DFT-r2SCAN predicts that VGaMg2O6 in R3, no. 146 (for T = 600 K) has a cubic forces at classical thermal displacements percent of harmonic of 22, a four phonon percent of heat carrying phonons scattering of 31 and a tunnelling percent of conductivity of 39.
r²SCAN+rVV10 gives CaAl2Si2-type Cd2BaAs2 in P-3m1, no. 164 (for T = 300 K) a cubic forces at classical thermal displacements percent of harmonic of 23, a four phonon percent of heat carrying phonons scattering of 9 and a tunnelling percent of conductivity of 2.
DFT-r2SCAN gives AuKO2 in Pmmm, no. 47 (for T = 300 K) a cubic forces at classical thermal displacements percent of harmonic of 16, a four phonon percent of heat carrying phonons scattering of 16 and a tunnelling percent of conductivity of 1.
r²SCAN+rVV10 gives HfMn2Te4 in C2/m, no. 12 (for T = 300 K) a cubic forces at classical thermal displacements percent of harmonic of 21, a four phonon percent of heat carrying phonons scattering of 13 and a tunnelling percent of conductivity of 8.
r²SCAN+rVV10 predicts that Ti2TeSe6 in C2/m, no. 12 (for T = 300 K) has a cubic forces at classical thermal displacements percent of harmonic of 19, a four phonon percent of heat carrying phonons scattering of 9 and a tunnelling percent of conductivity of 9.
DFT-r2SCAN predicts that MgSr3Ge2 in Ibam, no. 72 (for T = 300 K) has a cubic forces at classical thermal displacements percent of harmonic of 19, a four phonon percent of heat carrying phonons scattering of 9 and a tunnelling percent of conductivity of 11.
DFT-r2SCAN predicts that WTa2Ba4O12 in R3m, no. 160 (for T = 600 K) has a cubic forces at classical thermal displacements percent of harmonic of 22, a four phonon percent of heat carrying phonons scattering of 14 and a tunnelling percent of conductivity of 38.
DFT-r2SCAN predicts that Ti3O3N2 in Cm (at 300 K) has a cubic forces at classical thermal displacements percent of harmonic of 13, a four phonon percent of heat carrying phonons scattering of 6 and a tunnelling percent of conductivity of 8.
r²SCAN+rVV10 predicts that ThTl4Te4 in C2/m, no. 12 (for T = 300 K) has a cubic forces at classical thermal displacements percent of harmonic of 26, a four phonon percent of heat carrying phonons scattering of 14 and a tunnelling percent of conductivity of 19.
r²SCAN+U predicts that FeLa2SbO7 in Imma, no. 74 (for T = 300 K) has a cubic forces at classical thermal displacements percent of harmonic of 14, a four phonon percent of heat carrying phonons scattering of 16 and a tunnelling percent of conductivity of 19.
DFT-r2SCAN predicts that EuRbO2 in R-3m, no. 166 (for T = 300 K) has a cubic forces at classical thermal displacements percent of harmonic of 18, a four phonon percent of heat carrying phonons scattering of 13 and a tunnelling percent of conductivity of 2.
DFT-r2SCAN predicts that InIrSe3 in C2/m (at 600 K) has a cubic forces at classical thermal displacements percent of harmonic of 22, a four phonon percent of heat carrying phonons scattering of 12 and a tunnelling percent of conductivity of 4.
r²SCAN+rVV10 predicts that rock-salt BaSe in Fm-3m, no. 225 (for T = 300 K) has a cubic forces at classical thermal displacements percent of harmonic of 19, a four phonon percent of heat carrying phonons scattering of 18 and a tunnelling percent of conductivity of 0.00.
DFT-r2SCAN gives MgB4 in Pnma, no. 62 (for T = 300 K) a cubic forces at classical thermal displacements percent of harmonic of 13, a four phonon percent of heat carrying phonons scattering of 12 and a tunnelling percent of conductivity of 4.
r²SCAN+rVV10 predicts that black P in Cmce (at 300 K) has a cubic forces at classical thermal displacements percent of harmonic of 14, a four phonon percent of heat carrying phonons scattering of 10 and a tunnelling percent of conductivity of 0.00.
DFT-r2SCAN predicts that D019 WIr3 in P63/mmc (at 300 K) has a cubic forces at classical thermal displacements percent of harmonic of 13, a four phonon percent of heat carrying phonons scattering of 19 and a tunnelling percent of conductivity of 1.